SrCaZr2O6 (Fm-3m, cubic) was studied in MACE-MPA-0 (machine-learned potential), where its volume equals 14.6 Å³ per atom.
CrMnIr2B2 (Amm2) was studied in DFT (PBE), where its volume equals 11.0 Å³ per atom.
NiRu (R-3m, rhombohedral) was studied in DFT (PBEsol), where its volume equals 12.0 Å³ per atom.
Within DFT (PBE), PdSn4 (Ccce, orthorhombic) is found to have a density of states within about 0.2 eV of the Fermi level of 0.331 states/eV per atom.
Within hybrid DFT (HSE06), a sheet of InSe is found to have a calculated smallest direct gap of 2.285 eV.
Ca2AlTaO6 (P4/mmm, tetragonal) was studied in MACE-MPA-0 (machine-learned potential), where its lowest optical phonon at the zone centre (negative if imaginary) equals 14.12 cm⁻¹.
Within DFT (r2SCAN), Zr3Ge3N8 (C2, monoclinic) (+0.5% biaxial strain in the (100) plane) is found to have a hole mass (harmonic mean over directions) of 1.049 m_e, an energy relative to the unstrained cell of 0.298 meV/atom and a mean in-plane stress, positive in tension of 0.855 GPa.
Within MACE-MPA-0 (machine-learned potential), PbMgS2 (R-3m, rhombohedral) is found to have a shear modulus (Hill average) of 31.78 GPa, a Young's modulus (Hill average) of 80.96 GPa, an elastic constant C11 of 92.99 GPa, an elastic constant C12 of 39.50 GPa, an elastic constant C13 of 40.47 GPa and an elastic constant C33 of 111.7 GPa.
Within HSE06@PBE, CsKAgInCl6 (P4/nmm, tetragonal) is found to have a calculated band gap of 2.23 eV.
ZrSSe (P3m1, trigonal) was studied in rev-vdW-DF2, where its volume equals 23.8 Å³ per atom.
MgCdTe2 (R3m) (-3% biaxial strain in the (0001) plane) was studied in DFT (PBE), where its calculated smallest direct gap equals 1.385 eV.
Within PET-OMat-S (machine-learned potential), Na2BaNCl (P4/mmm, tetragonal) is found to have a lowest optical phonon at the zone centre (negative if imaginary) of -28.05 cm⁻¹.
Within hybrid DFT (HSE06), Ga6PAs2Sb3 (Pm) (+1.5% uniaxial strain along [001]) (remark: doubtful: the step to a band edge, which was taken from another method's bands, may not hold here) is found to have a calculated smallest direct gap of 0.419 eV.
Fe7Ge4 (P-6m2, hexagonal) was studied in DFT (PBE), where its energy of formation equals -0.05 eV per atom.
Cr2OSe (P-4m2, tetragonal) (spins alternating (100) planes) was studied in DFT (LDA), where its volume equals 14.5 Å³ per atom.
EuAu2CdGe (P4/nmm) was studied in PBE+U, where its volume equals 23.6 Å³ per atom.